First-principles data

At the scalar-relativistic Hartree-Fock level, a single gas-phase pair of neutral Br and Mo atoms (lowest electronic state found, relative to the separated-atom limit) (remark: not checked against measurements) shows a pair potential V(r) at r = 0.7 Å of 707.5 eV, a pair potential V(r) at r = 0.8 Å of 443.1 eV, a pair potential V(r) at r = 0.9 Å of 286.7 eV, a pair potential V(r) at r = 1 Å of 188.0 eV, a pair potential V(r) at r = 1.1 Å of 125.2 eV and a pair potential V(r) at r = 1.2 Å of 83.46 eV.
At the HSE06-D3(BJ)//r2SCAN+rVV10 level, the reaction O-H* + Mo(MeCp)(CO)2(NO) → O-Mo(CO)2(NO)* + MeCpH (Mo(MeCp)(CO)2(NO) = dicarbonyl(methylcyclopentadienyl)(nitrosyl)molybdenum) at a full inhibitor layer of (dimethylamino)trimethylsilane (bound by SiMe3(NMe2) + H* → SiC3H9* + C2H7N; 2.7 per nm²) on amorphous Al2O3 with 7.2 OH per nm² (1.11 nm² cell) (remark: not checked against measurements; from a constrained structure, not a true saddle; one patch of a glass that a learned potential made; the slab has a lower form) shows a transition-state energy relative to the separated reactants of 1.96 eV, an activation barrier from the adsorbed state of 2.77 eV and a ΔE‡ shift of the TS level by the inhibitor (inhibited − uninhibited, best site on each) of 1.76 eV.
At the rev-vdW-DF2 level, a Janus S–W–Te monolayer (H-WSTe) placed S face down on single-layer MoSe2 with the AbA CbC stacking pattern (registry given bottom first, anions in caps, strained to a shared lattice constant a) (remark: not checked against measurements; sensitive to the choice of valence shells) shows a relative energy with respect to AbA BaB stacking of 10.54 meV per unit cell and an interlayer spacing d (between the facing atomic planes) of 3.087 Å.
According to DD-PBE0 on HSE06 geometries, Ni at an interstitial site in m-HfO2 (charge -1, spin 1/2, about C1 symmetry, nucleus: Hf with 7 O at 2.04 to 2.29 Å, 4.24 Å from the atom with the most spin) (remark: this charge is never the stable one) has a Voronoi atomic spin population ρ of 0.022 electrons.
At the r2SCAN+rVV10 level, a free-standing (101) film of 8 cation layers cut from polar orthorhombic (Pca21) ZrO2 (polar axis c, at +3% biaxial strain, with 1 × (OH⁻ added on the positive face and H⁺ added on the negative face) per 39 Å² cell) (remark: not checked against measurements) shows a vertical distance from cation layer 1 to cation layer 2, counted from the surface with positive bound charge of 1.337 Å, a vertical distance from cation layer 2 to cation layer 3, counted from the surface with positive bound charge of 1.980 Å, a vertical distance from cation layer 3 to cation layer 4, counted from the surface with positive bound charge of 1.722 Å, a vertical distance from cation layer 4 to cation layer 5, counted from the surface with positive bound charge of 1.824 Å, a vertical distance from cation layer 5 to cation layer 6, counted from the surface with positive bound charge of 1.738 Å and a vertical distance from cation layer 6 to cation layer 7, counted from the surface with positive bound charge of 1.898 Å.
At the rev-vdW-DF2//r2SCAN+rVV10 level, Ga(tBu)3 adsorbed on α-cristobalite SiO2(101) with 4.9 single silanols per nm² (intact molecule, surface coverage 0.61 nm^-2) (remark: the same calculation in r2SCAN+rVV10 missed its lab check) shows an adsorption energy (negative if bound) of -0.95 eV.
According to r2SCAN molecular dynamics, one impact of a neutral 25 eV He atom on bare (100) face of Si with tilted dimers in p(2×2) periodicity (incident along the normal, on a line that passes 1.79 Å from Si at the top and 0.84 Å from Si 1.4 Å below the top, slab at 0 K) (remark: not checked against measurements; a longer run might end differently; one trajectory, not a mean) has a relaxed depth of the He that stays (below the host's highest atom, negative above it) of 2.0 Å, a distance from the He that stays to the nearest Si atom (after relaxing) of 1.83 Å and a number of the slab's bonds left broken (between the atoms that remain, after relaxing) of 0.00.
According to HSE06, wurtzite AlN with Mg and Hf substituting for 12.5% and 12.5% of all cations, respectively, and confined to every second (0001) plane (Al36Mg6Hf6N48 periodic cell, no epitaxial constraint, relaxed lattice) has a κ⊥ (static, perpendicular to c, fixed strain) of 8.69 and a static dielectric tensor component ε33 at fixed strain of 10.40.